DFT results

tetragonal AsBaCa₂P (P4mm, No. 99), Te_P, 1 out of 6 by PBE (remark: doubtful) → energy of substitution 0.29 eV
monoclinic Mo₂SSe₇W₂ (Pm, No. 6), P_Se (site 5 of 7), 1 out of 14 by optB88-vdW (remark: doubtful: it includes the strain energy of another functional's geometry) → energy of substitution 1.17 eV
orthorhombic Ir₃O₈Rh (Cmmm, No. 65), Cl_O (site 2 of 3), 1 out of 16 by PBE (remark: doubtful: it includes the strain energy of another functional's geometry) → energy of substitution 2.91 eV
Cd2GaTaP4 (Pmm2), Mg substituting for Ga, 1 in 4 by r²SCAN+rVV10 (remark: doubtful: it includes the strain energy of another functional's geometry) → energy of substitution 0.29 eV